{"formula": "Mo3 S1 Se7 W1", "sg": "P3m1", "xc": "rev-vdW-DF2", "length of lattice vector a [Å]": 3.285, "unit-cell parameter c [Å]": 25.91, "density [g/cm³]": 7.246, "average nearest-neighbor distance [Å]": 2.520}
{"formula": "tetragonal perovskite calcium manganite", "xc": "DFT (PBEsol)", "length of lattice vector a [Å]": 5.180, "unit-cell parameter c [Å]": 7.541, "density [g/cm³]": 4.694, "average nearest-neighbor distance [Å]": 1.975}
{"formula": "tantalum aluminum boride TaAlB4", "sg": "Pmmm", "xc": "DFT (PBE)", "length of lattice vector a [Å]": 3.035, "b-axis lattice constant [Å]": 3.318, "unit-cell parameter c [Å]": 5.275, "density [g/cm³]": 7.854, "average nearest-neighbor distance [Å]": 1.961}
{"formula": "Ge2HfTiO6", "sg": "I4mm", "xc": "DFT (r2SCAN)", "length of lattice vector a [Å]": 5.415, "unit-cell parameter c [Å]": 9.022, "density [g/cm³]": 5.871, "average nearest-neighbor distance [Å]": 1.948}